Calculated properties

MACE-MPA-0 (machine-learned potential) run on Hf2Ti2O (P4/mmm) (remark: without LO-TO splitting) finished: ω_max(Γ) = 370 cm⁻¹
DFT (r2SCAN) run on CsCu3O2 (P-3m1) finished: lowest optical-branch frequency at the BZ center (negative for an imaginary mode) = 44.02 cm⁻¹, Tr(κL)/3 at room temperature = 1.274 W/m·K, lattice thermal conductivity perpendicular to the c axis at room temperature = 1.640 W/m·K, c-axis phonon thermal conductivity κph at room temperature = 0.540 W/m·K, isotropic average of the lattice thermal conductivity tensor at room temperature in the absence of isotopic disorder = 1.286 W/m·K
hybrid DFT (HSE06) run on Ba3CaBiTe2Br (Immm) finished: formation energy per atom = -1.8 eV atom⁻¹
DFT (r2SCAN) run on Cu3AlS4 (I-42m), under uniaxial strain of +0.75% in the [001] direction finished: lowest optical-branch frequency at the BZ center (negative for an imaginary mode) = 96.64 cm⁻¹
rVV10 run on Ba2Ca2IBr7 (Cm) finished: formation energy per atom = -2.3 eV atom⁻¹
DFT (r2SCAN) run on BaCa3S4 (P4/mmm) (remark: without LO-TO splitting) finished: ω_max(Γ) = 295 cm⁻¹
optB88-vdW run on Mg2Sc3Ag (P4/mmm) finished: cell volume per atom = 22 Å³ per atom
r2SCAN+D3(BJ) run on Zr2TiTe2 (Cmcm) finished: formation energy per atom = -0.8 eV atom⁻¹
hybrid DFT (HSE06) run on Ti3Ga (Pm-3m) finished: N(E) within ~0.2 eV of EF = 0.644 states/eV per atom
SevenNet-l3i5 (machine-learned potential) run on BaTa2Se6 (P-31m) finished: G_VRH = 8.21 GPa, Hill Young's modulus EH = 22.76 GPa, C11 = 58.71 GPa, C12 = 37.50 GPa, C13 = 24.28 GPa, C33 = 33.25 GPa
MACE-MPA-0 (machine-learned potential) run on ScNbP2 (R-3m) finished: G_VRH = 87.22 GPa, Hill Young's modulus EH = 209.5 GPa, C11 = 229.3 GPa, C12 = 41.08 GPa, C13 = 75.48 GPa, C33 = 209.8 GPa
DFT (LDA) run on SnSi5N8 (Pm) finished: formation energy per atom = -1.2 eV atom⁻¹
DFT (r2SCAN) run on stannite Cu2ZnSnSe4 finished: Tr(κL)/3 at room temperature = 7.219 W/m·K, lattice thermal conductivity perpendicular to the c axis at room temperature = 7.397 W/m·K, c-axis phonon thermal conductivity κph at room temperature = 6.862 W/m·K, isotropic average of the lattice thermal conductivity tensor at room temperature in the absence of isotopic disorder = 7.302 W/m·K; vs measured: thermal conductivity 3.2 W/(m K) (stannite, 298 K)
HISS run on AgCo2Al3 (P4/mmm) finished: C33 = 177.1 GPa, C44 = 82.73 GPa, Poisson's ratio (Voigt–Reuss–Hill average) = 0.241, longitudinal wave speed cL in a polycrystal = 6.387 km/s, transverse sound velocity vt of the polycrystalline aggregate = 3.732 km/s, elastic-constant Debye temperature TD = 526.8 K
PET-MAD-S 1.6+D3(BJ) (machine-learned potential) run on ZrSn5N8 (R-3m) finished: C44 = 90.47 GPa, Poisson's ratio (Voigt–Reuss–Hill average) = 0.274, longitudinal wave speed cL in a polycrystal = 6.715 km/s, transverse sound velocity vt of the polycrystalline aggregate = 3.746 km/s, elastic-constant Debye temperature TD = 526.3 K
PET-MAD-S 1.6 (machine-learned potential) run on HfThI8 (I-4m2) (remark: without LO-TO splitting) finished: ω_max(Γ) = 161 cm⁻¹
DFT (LDA) run on MgAl2Se4 (I-42m), biaxially strained by -1.5% in the (001) plane finished: static k value = 8
DFT (r2SCAN) run on CaYAg2Ga4 (Amm2) finished: N(E) within ~0.2 eV of EF = 0.290 states/eV per atom
DFT (r2SCAN) run on Ba2MgAl2As4 (C2/m) finished: lowest optical-branch frequency at the BZ center (negative for an imaginary mode) = 49.39 cm⁻¹, Tr(κL)/3 at room temperature = 1.917 W/m·K, isotropic average of the lattice thermal conductivity tensor at room temperature in the absence of isotopic disorder = 1.921 W/m·K
DFT (r2SCAN) run on Pb5STe4 (R3m) finished: formation energy per atom = -0.4 eV atom⁻¹
hybrid DFT (HSE06) run on Ga2Al2PAs3 (Fmm2), +1.5% biaxial strain parallel to (001), zero out-of-plane strain finished: calculated band gap Eg = 1.9 eV
DFT (PBEsol) run on Cd2Si2AsP3 (C2) (remark: without LO-TO splitting) finished: ω_max(Γ) = 473 cm⁻¹
hybrid DFT (HSE06) run on Ba4Zr3PbO12 (Im-3m), uniaxially strained by +1.6% along [111], zero transverse strain finished: calculated band gap Eg = 3.8 eV
DFT (r2SCAN) run on YCoSi (P4/nmm) (remark: without LO-TO splitting) finished: ω_max(Γ) = 370 cm⁻¹